First-principles data

At the PBEsol on HSE06 geometries level, a Ti interstitial defect in zinc-blende gallium arsenide (F-43m, cubic) (charge +1, spin 3/2, about Td symmetry) shows a spin population summed over all As atoms of 0.70 electrons, a spin population summed over all Ga atoms of 0.47 electrons and a spin population summed over all Ti atoms of 1.83 electrons.